Calculated properties

When CuSnSbSe3 (P21/m) is calculated with r2SCAN, the calculated electronic band gap is 0.49 eV. When the (010) surface plane of Ag₂BaS₄V (I222) (3.5 Å thick layer) is calculated with LDA+SOC, the WF is 4.44 eV. When the (100) surface plane of ordered CdS₀.₂Te₀.₈ (I-4m2) (9.0 Å thick layer) is calculated with MACE-MPA-0 (machine-learned potential), the surface energy is 0.17 J m⁻². We ran r2SCAN on the (100) surface plane of NiP₃W₂ (C2/m) (12.1 Å thick layer) and found that its D(E) averaged from about 0.2 eV below to about 0.2 eV above EF is 0.531 states/eV per atom.